crystal, case, functional, remark, lower bound on the base-10 logarithm of the uptake rate on Mo(110) relative to Si3N4 at 550 °C, "orders of magnitude by which uptake on Mo(110) is faster than on Si3N4 at 550 °C, upper limit"
bare Mo(110) versus amorphous Si3N4 with 4.3 NH2 and 4.3 NH per nm², "initial uptake of MoOF4 after the inhibitor acetylacetone (enol) (100 Pa; a layer with a one-molecule gap in each cell wherever it stays), precursor at 10 Pa", transition-state theory on rev-vdW-DF2//r2SCAN+rVV10 (no better than guessing on published processes), "this method missed its lab check on sticking probabilities; first steps on ideal surfaces, not a film's selectivity; one patch of a glass that a learned potential made; the limits are for a further step that takes 1 s or no time; the slab has a lower form; this approach missed its lab check on selectivity; uptake on Mo(110) may be too high", -1.4, 0.2